Computed values

* CH3_ad → CH2_ad + H_ad on Rh(111) with a pre-existing CH3 adlayer of density 7.9 nm⁻², supercell area of 1.01 nm²: RPBE//rev-vdW-DF2 (remark: the layer rearranges into a higher form than its reference, and a lower one may exist; the search may have missed a lower arrangement of the layer) barrier height from the adsorbed reactant to the transition state 0.49 eV, transition-state energy relative to the separately adsorbed products 0.28 eV, transition-state destabilisation relative to the clean surface, both energies referenced to the gas (positive = less stable) 1.05 eV